DFT results

When an atomically thin sheet of Ti2Zr2TeSe7 is calculated with PBEsol, the mixing energy relative to isostructural ZrTiSe4 and ZrTiTe4 sheets is -3.325 meV per atom.
When a sheet of Zr2Ti2Te3Se5 is calculated with HSEsol (remark: doubtful: it includes the strain energy of another functional's geometry), the mixing energy relative to isostructural ZrTiSe4 and ZrTiTe4 sheets is 6.561 meV per atom.